First-principles data

| Compound | Case | Method | Remark | Hf-177 isotropic HFCC [MHz] | ¹⁷⁷Hf anisotropic hyperfine parameter b (A∥ = a + 2b) [MHz] |
|---|---|---|---|---|---|
| monoclinic hafnium(IV) oxide | Nb<sub>Hf</sub>-F<sub>i</sub> pair, charge -1, spin 1/2, about C1 symmetry, nucleus: Hf with 7 O at 2.04 to 2.26 Å, 3.44 Å from the atom with the most spin | r2SCAN on HSE06 geometries | hardly checked against measurements for such a metal; the isotropic part lacks core polarization | 13.2 | -0.29 |